compound & space group & method & G-modulus [GPa] & Young's modulus [GPa] \\
\hline
Mg4MnTaN6 & Fdd2 & r2SCAN meta-GGA & 130 & 317 \\
ThZrAs2 & R-3m & r2SCAN meta-GGA & 52 & 135 \\
YbRhGaGe & Pnma & r2SCAN meta-GGA & 38 & 100 \\
La2Mo2O7 & Pnnm & r²SCAN+U & 68 & 174 \\
LaAcCoAlO6 & P4/nmm & r2SCAN meta-GGA & 133 & 330 \\
SiS2 & P21/c & r²SCAN+D4 & 8 & 20 \\
Ba3ZnOs2O9 & P-3m1 & r2SCAN meta-GGA & 72 & 188 \\
La2ThO5 & R-3m & r2SCAN meta-GGA & 60 & 156 \\
FeWN2 & P6_3/mmc & r2SCAN meta-GGA & 104 & 279 \\
Zn3Si5N8 & P1 & r2SCAN meta-GGA & 84 & 217 \\
Mg5Ta4O15 & P1 & r2SCAN meta-GGA & 96 & 242 \\
wolframite NiWO4 & - & r2SCAN meta-GGA & 75 & 196 \\
NiCuSb2 & Pmma & r2SCAN meta-GGA & 41 & 108 \\
TlRe2O8 & P-1 & r²SCAN+rVV10 & 11 & 26 \\
Ni4In2N & I41/amd & r2SCAN meta-GGA & 48 & 131 \\
Cr2TiN2H & P-3m1 & DFT (PBEsol) & 167 & 422 \\